Computed values

Crystal & Space group & Theory & Result \\
\hline
Sr-Ir-Al compound Sr$_{2}$Ir$_{2}$Al & Immm & r²SCAN & modulus of the iridium nuclear quadrupole coupling e²Qq/h 611 MHz; highest zero-field quadrupole resonance frequency of the Ir nuclei 309 MHz \\
Sr2AuZn4Ge3 & P-4m2 & r²SCAN & modulus of the gold nuclear quadrupole coupling e²Qq/h 120 MHz; highest zero-field quadrupole resonance frequency of the Au nuclei 59.9 MHz \\
La-Ni-Al compound La$_{5}$Ni$_{2}$Al & I4/mcm & r²SCAN & modulus of the aluminum nuclear quadrupole coupling e²Qq/h 2.21 MHz; highest zero-field quadrupole resonance frequency of the Al nuclei 0.664 MHz \\
NiIrCu & Cmcm & r²SCAN & modulus of the iridium nuclear quadrupole coupling e²Qq/h 25.8 MHz; highest zero-field quadrupole resonance frequency of the Ir nuclei 13.6 MHz; Cu quadrupolar asymmetry parameter η$_{Q}$ 0.26 \\
Ba-Au-Zn-Sn compound BaAuZn$_{2}$Sn & I4mm & r²SCAN & modulus of the gold nuclear quadrupole coupling e²Qq/h 56.0 MHz; highest zero-field quadrupole resonance frequency of the Au nuclei 28.0 MHz; Zn quadrupolar asymmetry parameter η$_{Q}$ 0.24 \\
Rb2Hg2PtBr8 & C2/m & r2SCAN+rVV10 & modulus of the mercury nuclear quadrupole coupling e²Qq/h 439 MHz; highest zero-field quadrupole resonance frequency of the Hg nuclei 223 MHz \\
Rb$_{2}$IrBr$_{2}$Cl$_{4}$ & I4/mmm & r2SCAN+rVV10 & modulus of the iridium nuclear quadrupole coupling e²Qq/h 337 MHz; highest zero-field quadrupole resonance frequency of the Ir nuclei 168 MHz \\
strontium gold fluoride SrAuF$_{4}$ & I4/mcm & r²SCAN & modulus of the gold nuclear quadrupole coupling e²Qq/h 31.8 MHz; highest zero-field quadrupole resonance frequency of the Au nuclei 16.5 MHz \\
BaIr$_{2}$GeP & I4mm & r²SCAN & modulus of the iridium nuclear quadrupole coupling e²Qq/h 234 MHz; highest zero-field quadrupole resonance frequency of the Ir nuclei 120 MHz \\
CaIr2Al5 & Immm & r²SCAN & modulus of the iridium nuclear quadrupole coupling e²Qq/h 332 MHz; highest zero-field quadrupole resonance frequency of the Ir nuclei 168 MHz \\
magnesium iridium germanide MgIrGe & Pnma & r²SCAN & modulus of the iridium nuclear quadrupole coupling e²Qq/h 153 MHz; highest zero-field quadrupole resonance frequency of the Ir nuclei 81.7 MHz \\
Zr-Ir-Au compound Zr$_{2}$IrAu & Amm2 & r²SCAN & modulus of the gold nuclear quadrupole coupling e²Qq/h 443 MHz; highest zero-field quadrupole resonance frequency of the Au nuclei 222 MHz \\
cesium gold aluminum bromide CsAuAl$_{2}$Br$_{8}$ & R-3 & r2SCAN+rVV10 & modulus of the gold nuclear quadrupole coupling e²Qq/h 22.0 MHz; highest zero-field quadrupole resonance frequency of the Au nuclei 11.0 MHz \\
Ti2AuGa3 & Imm2 & r²SCAN & modulus of the gold nuclear quadrupole coupling e²Qq/h 88.3 MHz; highest zero-field quadrupole resonance frequency of the Au nuclei 44.5 MHz \\
CaHfAu2 & P4/mmm & r²SCAN & modulus of the hafnium nuclear quadrupole coupling e²Qq/h 474 MHz; highest zero-field quadrupole resonance frequency of the Hf nuclei 102 MHz; main component V$_{zz}$ of the EFG tensor at Au -4.27 ×10²¹ V/m²; Au quadrupolar asymmetry parameter η$_{Q}$ 0.00; modulus of the gold nuclear quadrupole coupling e²Qq/h 56.5 MHz; highest zero-field quadrupole resonance frequency of the Au nuclei 28.3 MHz \\
strontium nickel iridium arsenide Sr$_{2}$Ni$_{3}$IrAs$_{4}$ & P-4m2 & r²SCAN & modulus of the iridium nuclear quadrupole coupling e²Qq/h 163 MHz; highest zero-field quadrupole resonance frequency of the Ir nuclei 81.4 MHz \\
Co-Pd-Au compound Co$_{2}$Pd$_{9}$Au & P4/mmm & r²SCAN & modulus of the gold nuclear quadrupole coupling e²Qq/h 29.2 MHz; highest zero-field quadrupole resonance frequency of the Au nuclei 14.6 MHz \\
Y-Rh-Ir compound Y$_{2}$Rh$_{3}$Ir & R-3m & r²SCAN & modulus of the iridium nuclear quadrupole coupling e²Qq/h 334 MHz; highest zero-field quadrupole resonance frequency of the Ir nuclei 167 MHz \\
La3Mg2Au2Si4 & Immm & r²SCAN & modulus of the gold nuclear quadrupole coupling e²Qq/h 389 MHz; highest zero-field quadrupole resonance frequency of the Au nuclei 198 MHz \\
Zr-Au-Zn compound Zr$_{2}$AuZn & P4/mmm & r²SCAN & modulus of the gold nuclear quadrupole coupling e²Qq/h 231 MHz; highest zero-field quadrupole resonance frequency of the Au nuclei 116 MHz \\
rubidium tetrafluoroaurate(III) & I4/mcm & r²SCAN & modulus of the gold nuclear quadrupole coupling e²Qq/h 212 MHz; highest zero-field quadrupole resonance frequency of the Au nuclei 106 MHz \\
lithium copper osmium oxide Li$_{4}$CuOsO$_{6}$ & C2 & r2SCAN+U & modulus of the osmium nuclear quadrupole coupling e²Qq/h 310 MHz; highest zero-field quadrupole resonance frequency of the Os nuclei 156 MHz \\
SrAuAl & P4/nmm & r²SCAN & modulus of the gold nuclear quadrupole coupling e²Qq/h 33.2 MHz; highest zero-field quadrupole resonance frequency of the Au nuclei 16.6 MHz \\
nickel iridium germanide Ni$_{2}$IrGe & P4/mmm & r²SCAN & modulus of the iridium nuclear quadrupole coupling e²Qq/h 471 MHz; highest zero-field quadrupole resonance frequency of the Ir nuclei 236 MHz \\